Computed values

At the r2SCAN+rVV10 level, a surface Ti atom (bonded to 5 O, and to F of the adsorbate; 1.6 Å below the adsorbate-free surface's top heavy atom; one of 2 alike) beside intact adsorbed ClF3 on hydroxylated anatase TiO2 (001) facet with 4.7 singly coordinated OH groups per nm² (coverage 0.78 per nm²) (remark: the real surface's full reconstruction is left out; partly dissociated, with a bond stretched by over 18%) shows a distance from Ti to its nearest bonded O neighbour of 1.77 Å, a max. Ti-O bond distance of 2.16 Å and a d(Ti–F_ads) of 1.92 Å.
At the r2SCAN level, an O atom (neighbours In at 2.11 Å (which has 5 O), In at 2.14 Å (5 O), In at 2.33 Å (6 O), In at 2.39 Å (6 O); 2.53 Å from the defect) at an O vacancy (charge +2; the missing O was bonded to 3 In; nearest metals In at 2.3 Å, In at 2.3 Å, In at 2.6 Å, In at 3.0 Å and In at 3.5 Å) in amorphous In2O3 (remark: not checked against measurements; a learned potential made the glass; includes a lasting rearrangement of the glass; without the cell's charged background, about 0.2 eV higher per unit of positive charge; with the core hole its sign may differ) shows an initial-state contribution to the O 1s binding energy shift from the average over O atoms in the defect-free film of 0.32 eV and an initial-state contribution to the O 1s binding energy shift, referenced to the same atom with no defect present of 0.55 eV.
At the RPBE//rev-vdW-DF2 level, the reaction MoCp2Cl2(g) + 2 Al(CH3)3(g) → Mo(s) + 2 Al(CH3)2Cl(g) + 2 CpH(g) + 1/2 CH3CCH(g) + 1/2 CH4(g) (remark: this method missed its lab check, putting depositions too far uphill) shows a ΔE_el for the reaction of -0.78 eV, a Δ_rG at 200 °C, p_i = 1 bar for every gas of -2.40 eV, a Δ_rG at 300 °C, p_i = 1 bar for every gas of -2.72 eV and a Δ_rG at 400 °C, p_i = 1 bar for every gas of -3.02 eV.
At the rev-vdW-DF2 on r2SCAN+rVV10 geometries level, one Ne atom in amorphous GeSe2 network (at one cell's bottleneck, in a ring of 11 Ge and 11 Se atoms, centred 2.49 Å from the nearest atom of the undisturbed glass, closest contact Ne to Se 2.75 Å) (remark: not checked against measurements; a learned potential made the glass; the top is approximate, as no saddle converged) shows a permeation energy barrier ΔE_perm (top of the easiest pathway through the glass, with the free gas as zero) of 0.38 eV and a percolation barrier for diffusion through the glass, measured from the deepest site of 0.48 eV.
At the HSE06 on r2SCAN geometries level, an O atom (bonded to 2 In and 2 Zn; 2.86 Å from the defect) at an O vacancy (charge +2; the missing O was bonded to 3 In; nearest metals In at 2.2 Å, In at 2.4 Å, In at 2.7 Å, Zn at 2.9 Å and In at 3.4 Å) in amorphous indium zinc oxide with an atomic In:Zn ratio of 5:1 (remark: such values missed their lab check; a learned potential made the glass) shows a ¹⁷O QCC (C_Q) of -4.36 MHz.
According to rev-vdW-DF2 on r2SCAN+rVV10 geometries, the reaction P-O + CH3OH → P-OCH3 + H-O of one molecule with one P-O bond in borophosphosilicate glass (Si28B6P4O75, B:P:Si = 3:2:14) (at one 1.57 Å bond picked for a low product, with the attacked P bonded to 4 O, and the leaving O to 1 P and 1 Si at an angle of 151° to the bond) (remark: not checked against measurements; the glass is a bond-switching model) has an E(pre-reaction complex) − E(empty glass) − E(free molecule) of -0.52 eV.
At the r2SCAN level, a freestanding 0.65-nm-thick (0001)-oriented thin film of osmium (space group P63/mmc, No. 194) (3 atomic layers, with 7.7 N atoms/nm² adsorbed in an ordered layer on the top face, 300 K, current along [11-20]) (remark: not checked against measurements) shows a ballistic conductance divided by width (G_b/W) of 9.35 G₀/nm, a Sharvin conductance per unit cross section G_Sh/A of 1.12 ×10¹⁵ S/m², a ballistic conductance per unit area relative to bulk of 0.952, a conductivity relative to bulk at the same constant relaxation time of 0.548 and a ballistic conductance ratio G/G_clean (same crystallographic direction) of 0.757.
According to PBE0-D3(BJ)/SMD//B3LYP-D4 with no outer waters, the aqueous conversion of [WO(C4H4O6)(OH)(H2O)] (distorted square pyramidal, doublet, ligand bound by 1 alcohol O and 1 carboxyl O, protonated at alcohol O and carboxyl O) to [W(C4H4O6)(OH)3(H2O)] (octahedral, doublet, ligand bound by 1 alcohol O and 1 carboxyl O, protonated at alcohol O and carboxyl O) (balanced by liquid water; ligand, in any protonation state: L-tartrate) (remark: not checked against measurements) has a standard-state Gibbs free energy change (25 °C) of 19.1 kJ mol⁻¹.
At the r2SCAN level, vacancy-assisted Y migration in purple plague (space group Fm-3m, No. 225) (on Al's site, paired with a vacancy of Al) (remark: not checked against measurements; activation energies built on it missed their lab check) shows a migration energy for three-dimensional diffusion of 1.21 eV and a maximum saddle-point energy of the dopant-moving jumps, with the lowest dopant–vacancy pair as zero of 0.08 eV.
According to r2SCAN on r2SCAN+rVV10 geometries, a Si atom (in C4H12NSi; bonded to N and 2 C, and to 3 Ta of the surface) of reacted SiMe2(NMe2)2 (split into C4H12NSi (on Ta), C2H5N (on Ta) and H (on Ta)) on clean (110) surface of tantalum (coverage 0.81 per nm²) (remark: other products may be lower) has a Bader atomic charge q(Si) in the electronic ground state of 1.56 e, a Q_Bader of Si (final state, incl. core-hole charge) of 0.89 e and an adsorbate Bader electron gain in the core-hole state (overstates charge transfer) of 0.89.
According to r2SCAN, a Ga atom (bonded to 4 O; 2.92 Å from the defect) at an O vacancy holding one H (charge -1; as H on metal; the missing O was bonded to 1 Ga and 2 Zn; nearest metals Ga at 1.8 Å, Zn at 1.9 Å, Zn at 2.5 Å, Ga at 2.9 Å and Zn at 3.4 Å) in amorphous 1:3:6 indium-gallium-zinc oxide (remark: not checked against measurements; a learned potential made the glass; it may ionize in a larger cell; metals trap two of the electrons, and in HSE06 such forms are almost never as stable as charge +1; without the cell's charged background, about 0.2 eV higher per unit of positive charge; with the core hole its sign may differ) has an initial-state contribution to the Ga 1s binding energy shift from the average over Ga atoms in the defect-free film of -0.28 eV and an initial-state contribution to the Ga 1s binding energy shift, referenced to the same atom with no defect present of 0.06 eV.
At the r2SCAN level, interstitial O near SiO2 on the (0001)/(000-1) faces of 4H-SiC, model 3 (0.3 Å into the 4H-SiC from interface 1, the Si face, (0001), of 4H-SiC against SiO2, bonded to 2 Si at charge 0, bonded to 2 Si at charge -2) (remark: one site in one model; the defect moves or rebonds away from this site; its depth differs with its charge; the same calculation in HSE06 missed its lab check) shows a thermodynamic transition level ε(0/-2) relative to the 4H-SiC valence band maximum of 1.02 eV.